Simulation summary

DFT-r2SCAN run on SnScKF6 in P3 finished: mean Bader charge (K) = 0.91 e, mean Bader charge (Sc) = 2.23 e, mean Bader charge (Sn) = 1.63 e, mean Bader charge (F) = -0.80 e
DFT-r2SCAN run on IrCuSr3O6 in C2/c finished: largest spin moment within a sphere = 0.59 μB, mean spin splitting in the top 1 eV of filled states = 0.024 eV, mean spin splitting in the bottom 1 eV of empty states = 0.016 eV, best other order less best altermagnet = -0.1 meV per magnetic atom
DFT-r2SCAN run on CuHf2LaP4 in Cmcm finished: bulk modulus = 110 GPa
r2SCAN+rVV10 run on SnPb2Cl8 in C2/m finished: theoretical band gap = 2.75 eV
r2SCAN+U run on FeVF6 in R-3 finished: energy of formation = -2.91 eV/atom
r2SCAN+rVV10 run on potassium thiobenzoate in C2/c finished: mean Bader basin volume (K) = 20.6 Å³, mean Bader basin volume (H) = 6.9 Å³, mean Bader basin volume (C) = 10.8 Å³, mean Bader basin volume (O) = 16.7 Å³, mean Bader basin volume (S) = 30.8 Å³
DFT-r2SCAN run on Sc6C2O in C2/m finished: elastic constant (C44) = 49.0 GPa, elastic constant (C55) = 84.0 GPa, elastic constant (C66) = 69.3 GPa, elastic constant (C15) = -3.5 GPa, elastic constant (C25) = 16.0 GPa, elastic constant (C35) = 23.3 GPa
r2SCAN shifted to the HSE06 gap run on Cu2BiLiF8 in I422 finished: onset of direct absorption at 1 per μm = 5.03 eV, theoretical onset above band gap = 0.20 eV, onset of direct absorption at 10 per μm = 5.15 eV, direct absorption at 589 nm = 0.00 per μm, efficiency of an ideal solar cell 0.5 μm thick by direct absorption = 0.0 %